Computed values

When a single aluminum atom adsorbed on the Al-terminated (001) facet of Al3Ti in the D022 phase (unreconstructed surface, lowest-energy termination) is calculated with RPBE (remark: not checked against measurements), the E_f,eff (300 °C, stoichiometric bulk reference) is 0.39 eV.

When Cu_ad on the Al-terminated (11-1) surface of CuAl (C2/m) (most stable displacive 1×1 reconstruction found, indexed in the β = 125° cell) is calculated with DFT-PBEsol (remark: not checked against measurements; its lowest form is Cu on Al's site plus Al adatom; a lower form of the defect may exist; this form of the face wouldn't be stable in equilibrium), the E_f,eff (300 °C, stoichiometric bulk reference) is 0.48 eV.

When the Zr adatom on Al-terminated D023 Al3Zr(112) (unreconstructed surface, lowest-energy termination) is calculated with DFT-r2SCAN (remark: not checked against measurements; may include the magnetism of the slab's underside; uses lower magnetic states in which it wasn't relaxed), the E_f,eff (300 °C, stoichiometric bulk reference) is 1.70 eV.

We ran RPBE on the Ru adatom on CsCl-structured RuAl(111) with Al termination (unreconstructed surface, lowest-energy termination) (remark: not checked against measurements; this ideal face wouldn't be stable in equilibrium; uses lower magnetic states in which it wasn't relaxed) and found that its E_f,eff (300 °C, stoichiometric bulk reference) is 0.24 eV.

When an Al self-interstitial in Al5Mo (R-3c) is calculated with DFT-r2SCAN (remark: not checked against measurements), the effective energy of formation of the defect at 300 °C, stoichiometric crystal is 4.65 eV.

We ran DFT-PBEsol on the Al adatom on Al/Ni-terminated D513 Ni2Al3(01-11) (unreconstructed surface, lowest-energy termination) (remark: not checked against measurements; this ideal face wouldn't be stable in equilibrium) and found that its E_f,eff (300 °C, stoichiometric bulk reference) is 0.28 eV.

We ran DFT-r2SCAN on Pd_Si-V_Si pair in Pd2Si (P-62m) (remark: this method missed its lab check on diffusion in compounds; the crystal distorts easily, so it may depend on the cell) and found that its effective energy of formation of the defect at 300 °C, stoichiometric crystal is 2.98 eV.

When Ni_Si-V_Si pair in NiSi (Pnma) is calculated with DFT-PBEsol (remark: the same calculation in r2SCAN missed its lab check on diffusion in compounds; its lowest form is Ni vacancy plus 2 × Ni on Si's site), the effective energy of formation of the defect at 300 °C, stoichiometric crystal is 3.30 eV.

When an Al vacancy defect in HfAl (Cmcm) is calculated with RPBE (remark: the same calculation in r2SCAN missed its lab check on diffusion in compounds), the effective energy of formation of the defect at 300 °C, stoichiometric crystal is 2.00 eV.

We ran DFT-r2SCAN on Pt_Al-V_Al pair in PtAl (P213) (remark: this method missed its lab check on diffusion in compounds) and found that its effective energy of formation of the defect at 300 °C, stoichiometric crystal is 2.87 eV.

We ran DFT-PBEsol on a surface Ni vacancy on Al/Ni-terminated NiAl(110) (CsCl structure) (unreconstructed) (remark: not checked against measurements) and found that its E_f,eff (300 °C, stoichiometric bulk reference) is 0.69 eV.

When paired Co and Si vacancies in CoSi2 (Fm-3m) is calculated with DFT-r2SCAN (remark: this method missed its lab check on diffusion in compounds), the effective energy of formation of the defect at 300 °C, stoichiometric crystal is 3.04 eV.

When the Al vacancy on Al/Mo-terminated A15 Mo3Al(100) (unreconstructed surface, lowest-energy termination) is calculated with RPBE (remark: not checked against measurements; this ideal face wouldn't be stable in equilibrium), the E_f,eff (300 °C, stoichiometric bulk reference) is 2.17 eV.

When the Al adatom on Al/Cu-terminated θ-CuAl2(101) (top atoms rearranged into the most stable geometry found in the bulk-terminated surface cell) is calculated with DFT-PBEsol (remark: not checked against measurements; this form of the face wouldn't be stable in equilibrium), the E_f,eff (300 °C, stoichiometric bulk reference) is 0.59 eV.

When the Pt vacancy on Pt-terminated I4/mmm Pt2Si(101) (ideal cut, lowest-energy termination) is calculated with DFT-r2SCAN (remark: not checked against measurements; this ideal face wouldn't be stable in equilibrium), the E_f,eff (300 °C, stoichiometric bulk reference) is -0.16 eV.

When the Si adatom on Si-terminated fluorite NiSi2(311) (unreconstructed surface, lowest-energy termination) is calculated with RPBE (remark: not checked against measurements; which defect holds an off-stoichiometry is unsure; this ideal face wouldn't be stable in equilibrium), the E_f,eff (300 °C, stoichiometric bulk reference) is -0.62 eV.

We ran RPBE on a La vacancy defect in LaSi2 (I41/amd) (remark: the same calculation in r2SCAN missed its lab check on diffusion in compounds) and found that its effective energy of formation of the defect at 300 °C, stoichiometric crystal is 0.72 eV.

When Nb-Si divacancy in NbSi2 (P6222) is calculated with DFT-PBEsol (remark: the same calculation in r2SCAN missed its lab check on diffusion in compounds), the effective energy of formation of the defect at 300 °C, stoichiometric crystal is 4.81 eV.

When a surface Zr vacancy on Al/Zr-terminated ZrAl(111) (CrB structure) (unreconstructed surface, lowest-energy termination) is calculated with RPBE (remark: not checked against measurements; its lowest form is Al vacancy plus Al on Zr's site; uses lower magnetic states in which it wasn't relaxed), the E_f,eff (300 °C, stoichiometric bulk reference) is 0.77 eV.

We ran DFT-r2SCAN on a Ti vacancy defect in TiSi (Pnma) (remark: this method missed its lab check on diffusion in compounds) and found that its effective energy of formation of the defect at 300 °C, stoichiometric crystal is 2.31 eV.

When a surface Si vacancy on Si/Zr-terminated Zr2Si(101) (CuAl2 structure) (unreconstructed surface, lowest-energy termination) is calculated with DFT-PBEsol (remark: not checked against measurements; this ideal face wouldn't be stable in equilibrium), the E_f,eff (300 °C, stoichiometric bulk reference) is 1.21 eV.

We ran RPBE on the aluminum vacancy defect on the (100) surface (Al termination) of C2/m-structured Al8Mo3 (ideal cleavage, energetically preferred termination, indexed in the cell with β = 101°) (remark: not checked against measurements) and found that its E_f,eff (300 °C, stoichiometric bulk reference) is 0.62 eV.

We ran DFT-r2SCAN on the Si adatom on Si-terminated C49 TiSi2(010) (ideal cut, lowest-energy termination) (remark: not checked against measurements; this ideal face wouldn't be stable in equilibrium) and found that its E_f,eff (300 °C, stoichiometric bulk reference) is -0.86 eV.

We ran DFT-r2SCAN on Al_Os-V_Os pair in OsAl (Pm-3m) (remark: this method missed its lab check on diffusion in compounds; uses lower magnetic states in which it wasn't relaxed) and found that its effective energy of formation of the defect at 300 °C, stoichiometric crystal is 2.29 eV.

When the Nb vacancy on Al-terminated D022 Al3Nb(110) (ideal cut, lowest-energy termination) is calculated with DFT-r2SCAN (remark: not checked against measurements; may include the magnetism of the slab's underside; uses lower magnetic states in which it wasn't relaxed), the E_f,eff (300 °C, stoichiometric bulk reference) is 2.39 eV.

When the Si vacancy on the Ca/Si-terminated (11-20) surface of R-3m CaSi2 (top atoms rearranged into the most stable geometry found in the bulk-terminated surface cell) is calculated with RPBE (remark: not checked against measurements; uses lower magnetic states in which it wasn't relaxed; this form of the face wouldn't be stable in equilibrium), the E_f,eff (300 °C, stoichiometric bulk reference) is 0.08 eV.

When a Zr vacancy defect in ZrSi2 (Cmcm) is calculated with DFT-PBEsol (remark: the same calculation in r2SCAN missed its lab check on diffusion in compounds), the effective energy of formation of the defect at 300 °C, stoichiometric crystal is 1.26 eV.

We ran RPBE on the W vacancy on Si-terminated W5Si3-type W5Si3(110) (top atoms rearranged into the most stable geometry found in the bulk-terminated surface cell) (remark: not checked against measurements) and found that its E_f,eff (300 °C, stoichiometric bulk reference) is 1.49 eV.

When Al_Re-V_Re pair in Al6Re (Cmcm) is calculated with RPBE (remark: the same calculation in r2SCAN missed its lab check on diffusion in compounds), the effective energy of formation of the defect at 300 °C, stoichiometric crystal is 2.07 eV.

When Ni-Al divacancy in Ni5Al3 (Cmmm) (with the a axis shorter than b) is calculated with DFT-PBEsol (remark: the same calculation in r2SCAN missed its lab check on diffusion in compounds), the effective energy of formation of the defect at 300 °C, stoichiometric crystal is 2.50 eV.

When the Ta adatom on the C40 TaSi2(10-10) slab terminated by a layer of Si atoms (top atoms rearranged into the most stable geometry found in the bulk-terminated surface cell) is calculated with DFT-r2SCAN (remark: not checked against measurements; its lowest form is Ta on Si's site plus Si adatom; uses lower magnetic states in which it wasn't relaxed; this form of the face wouldn't be stable in equilibrium), the E_f,eff (300 °C, stoichiometric bulk reference) is 1.72 eV.

When a Si self-interstitial in RuSi (Pm-3m) is calculated with DFT-PBEsol (remark: not checked against measurements), the effective energy of formation of the defect at 300 °C, stoichiometric crystal is 6.39 eV.